Computed values

Crystal  Symmetry  Case  Theory  Result
SrZn2F6  C2/m, monoclinic  (001)-plane biaxial strain: -1.2%  HSE06  theoretical smallest direct gap 7.311 eV
SrMg2P2  P-3m1, trigonal  [0001] axis strained uniaxially by +0.8%  N12-SX  theoretical smallest direct gap 2.971 eV; energy relative to the unstrained cell 0.423 meV/atom; uniaxial stress, positive in tension 0.795 GPa